First-principles data

1. holmium(III) arsenate (I41/amd), 300 K: DFT (r2SCAN) lattice thermal conductivity 11 W/m·K, phonon thermal conductivity of the isotopically pure crystal 11 W/m·K, lattice thermal conductivity at a grain size of 100 nm 6.8 W/m·K, lattice thermal diffusivity α_L 4.7 mm²/s, isochoric heat capacity per unit volume 2.37 MJ/(m³ K), heat-capacity-weighted anharmonic phonon linewidth as a percentage of frequency 1.3
2. brookite TiO2 (Pbca), at 300 K: DFT (r2SCAN) lattice thermal conductivity 5.5 W/m·K, phonon thermal conductivity of the isotopically pure crystal 5.5 W/m·K, lattice thermal conductivity at a grain size of 100 nm 4.4 W/m·K, lattice thermal diffusivity α_L 1.9 mm²/s, isochoric heat capacity per unit volume 2.86 MJ/(m³ K), heat-capacity-weighted anharmonic phonon linewidth as a percentage of frequency 3.7 [measured: TiO2 (phase not stated): thermal conductivity = 3.4 W/(m K) (ceramic, commercial substrate)]
3. AuAsSe (Cm), 300 K: r2SCAN+rVV10 (remark: metallic, and in good metals electrons carry most of the heat; the lattice part leaves out scattering by electrons, so may be too high) lattice thermal conductivity 10 W/m·K, phonon thermal conductivity of the isotopically pure crystal 11 W/m·K, lattice thermal conductivity at a grain size of 100 nm 6.4 W/m·K, lattice thermal diffusivity α_L 5.9 mm²/s, isochoric heat capacity per unit volume 1.77 MJ/(m³ K), heat-capacity-weighted anharmonic phonon linewidth as a percentage of frequency 0.75
4. Al2TeS4 (I4/m), 600 K: DFT (r2SCAN) a-axis phonon thermal conductivity κ_ph 2.6 W/m·K, lattice thermal conductivity along the b axis 2.6 W/m·K, phonon thermal conductivity parallel to c 4.3 W/m·K
5. CuNiO2 (C2/m), at 300 K: r2SCAN+U a-axis phonon thermal conductivity κ_ph 23 W/m·K, lattice thermal conductivity along the b axis 32 W/m·K, phonon thermal conductivity parallel to c 31 W/m·K
6. Ba3LaInSe6 (R-3c), at 600 K: r2SCAN+rVV10 lattice thermal conductivity 0.74 W/m·K, phonon thermal conductivity of the isotopically pure crystal 0.74 W/m·K, lattice thermal conductivity at a grain size of 100 nm 0.66 W/m·K, lattice thermal diffusivity α_L 0.55 mm²/s, isochoric heat capacity per unit volume 1.35 MJ/(m³ K), heat-capacity-weighted anharmonic phonon linewidth as a percentage of frequency 5.0
7. MgCd4S5 (R3m), 300 K: r2SCAN+rVV10 a-axis phonon thermal conductivity κ_ph 9.2 W/m·K, lattice thermal conductivity along the b axis 9.2 W/m·K, phonon thermal conductivity parallel to c 5.5 W/m·K
8. Mg3Fe2O7 (Cmc21), at 300 K: r2SCAN+U a-axis phonon thermal conductivity κ_ph 3.9 W/m·K, lattice thermal conductivity along the b axis 3.9 W/m·K, phonon thermal conductivity parallel to c 3.8 W/m·K